Simulation summary

Q: What does DFT (PBE) give for RuPd2NiGe2(100) in P4/nmm, No. 129 (3.6 Å thick)?
A: The work function is 4.53 eV.